Computed values

| formula | symmetry | theory | remark | result |
|---|---|---|---|---|
| InPaF6 | P-6, no. 174 | DFT (r2SCAN) | - | magnetization M 0.00 Bohr magnetons per atom |
| MgMo2O7 | C2 | hybrid DFT (HSE06) | - | calculated min. direct gap 5.75 eV; ρ 2.04 g/cm³; energy above the convex hull of competing phases 61 meV atom⁻¹ |
| TiMoNi2B2 | Pmn21, no. 31 | hybrid DFT (HSE06) | - | calculated band gap 0.00 eV |
| Li2Nd | I4/mmm, no. 139 | r²SCAN+rVV10 | 4f moments left out | magnetization M 0.00 Bohr magnetons per atom |
| Rb3Ni3PtO8 | C2/m | r²SCAN+U | the magnetic order is undecided | magnetization M 0.20 Bohr magnetons per atom |
| Ba4SbCl5 | Immm, no. 71 | derived from G₀W₀@HSE06 | - | ΔEg (G₀W₀ − HSE06) 0.94 eV |
| FeGe2Te3 | Cm, no. 8 | DFT (r2SCAN) | - | highest magnetic moment on any atom 3.33 Bohr magnetons; magnetisation μ0M 0.00 T; magnetic energy difference ΔE = E_other − EFM (lowest-energy other order) -27 meV per magnetic atom |
| LiBaCa3C6N3 | R3m | DFT (r2SCAN) | - | magnetization M 0.00 Bohr magnetons per atom |